{"formula": "IrPd5", "sg": "C2/m", "xc": "DFT-PBEsol", "density [g/cm³]": 13.87, "mean distance to the nearest neighbour [Å]": 2.710, "lattice constant a [Å]": 8.614, "lattice constant b [Å]": 3.873, "lattice constant c [Å]": 5.472, "β of the conventional cell [°]": 108.1}
{"formula": "Au2Ag6Bi", "sg": "Immm", "case": "under 3 GPa", "xc": "DFT-r2SCAN", "density [g/cm³]": 12.62, "mean distance to the nearest neighbour [Å]": 2.836, "shortest distance from Bi to its first shell of neighbours [Å]": 3.005, "change in volume [%]": -2.841}
{"formula": "Sr3In2Ge4", "sg": "C2/m", "xc": "DFT-r2SCAN", "density [g/cm³]": 5.393, "mean distance to the nearest neighbour [Å]": 2.842, "lattice constant a [Å]": 12.91, "lattice constant b [Å]": 4.314, "lattice constant c [Å]": 9.302, "β of the conventional cell [°]": 111.5}
{"formula": "Pd3Ni3Ge2Si2", "sg": "Cm", "xc": "DFT-r2SCAN", "density [g/cm³]": 8.213, "mean distance to the nearest neighbour [Å]": 2.344, "lattice constant a [Å]": 12.76, "lattice constant b [Å]": 3.830, "lattice constant c [Å]": 6.775, "β of the conventional cell [°]": 121.7}